Formula & Space group & System & Theory & Remark & Result \\
\hline
a free-standing (001) film of 6 cation layers cut from antipolar orthorhombic (Pbca) ZrO2 & - & indexed on a 10.1 × 5.3 × 5.1 Å cell, bare, doped with 2 La for Zr and 1 O vacancy per 53 Å² cell, dopants in the outermost cation layer & r2SCAN on r2SCAN+rVV10 geometries & the same calculation in r2SCAN+rVV10 missed its lab check; the doped film is only metastable with the dopants in the middle & E_seg(La) relative to mid-slab sites (negative if the segregated site is preferred) -1.184 eV per La \\
OH on Cp-precovered Ir(211) (1.6 Cp/nm²) & - & 1.82 nm² cell & rev-vdW-DF2 & this method missed its lab check on clean surfaces; the clean surface's cell may differ in width & ΔE_ads relative to the clean surface (positive = weaker adsorption) 0.11 eV \\
H-capped Si(110) with H bonded 1:1 to the top-layer Si atoms & - & surface Si atom (bonded to 2 Si, and to 2 Cl of the adsorbate; 1.2 Å above the adsorbate-free surface's top heavy atom) beside reacted Cl2 (split into 2 × Cl (on Si)), coverage 0.80 per nm² & r2SCAN ΔSCF on r2SCAN+rVV10 geometries & other products may be lower & Si 2p3/2 binding energy (referenced to the vacuum level of the adsorbate-free surface, calibrated to one measured line) 106.01 eV; Si 2p3/2 CLS relative to the substrate component 2.13 eV; initial-state component of the Si 2p3/2 binding energy shift with respect to the substrate line 1.52 eV; final-state relaxation term in BE(Si 2p3/2) − BE(substrate Si 2p3/2) 0.61 eV \\
ordered Hf0.5Zr0.5O2 & Pc & C atom occupying an O lattice site adjacent to a Sc atom occupying a Hf lattice site, polar orthorhombic phase, Hf and Zr in alternate (001) planes, charge +1, on the O site with 2 Hf at 2.04 to 2.13 Å and 1 Zr at 2.17 Å, atom: Sc with 6 O at 2.10 to 2.18 Å and 1 C at 2.24 Å, part of the defect & DFT-r2SCAN & the ground state's spin is unsure & ground-state q_Bader(Sc) 2.02 e \\
N dangling bond backed by two Al and one Ga, with the N replaced by S, near the SiO2/polar Al0.25Ga0.75N interfaces & - & 1.0 Å into the Al0.25Ga0.75N from interface 2, the N face, (000-1), of Al0.25Ga0.75N against SiO2 & DFT-r2SCAN & one site in one model; not checked against measurements & passivation reaction energy (negative if exothermic) exchanging atoms with orthorhombic S8 and N2 molecules (Fermi level at mid-gap of Al0.25Ga0.75N) -0.79 eV \\
monoclinic ZrO2 & - & Ta atom occupying a Zr lattice site, charge 0, spin 1/2, about C1 symmetry & r2SCAN on HSE06 geometries & - & combined contribution of all oxygen atoms to the net spin magnetisation 0.24 electrons; combined contribution of all tantalum atoms to the net spin magnetisation 0.60 electrons; combined contribution of all zirconium atoms to the net spin magnetisation 0.16 electrons \\
dissociation of adsorbed Ru(acac)2(CO)2 into Ru(acac)(CO)2* and acac* on ruthenium(0001) bearing a CO precoverage of 5.7 nm⁻² & - & 1.59 nm² cell, acac: acetylacetonate & harmonic transition-state theory on r2SCAN+rVV10//rev-vdW-DF2 & the same calculation in rev-vdW-DF2 missed its lab check on clean surfaces' barriers; a lower path may have been missed; DFT didn't follow the whole path; may be too fast, as any rise to the separated fragments isn't counted & log10(kf/s⁻¹) at 200 °C 1.2; log10(kf/s⁻¹) at 300 °C 3.4; log10(kf/s⁻¹) at 400 °C 5.0 \\
BP:Be (F-43m, [Be] = 2.7×10²¹ cm⁻³, 6.25% of the B sublattice) & - & periodic array of neutral dopants, at the undoped r2SCAN lattice, no spin-orbit coupling & TASK on r2SCAN geometries & not checked against measurements & Ω_cell × rms hole–dopant matrix element Mkk′ for k and k′ 0.98 Å⁻¹ apart at 0.48 eV from the band edge 84 eV Å³ \\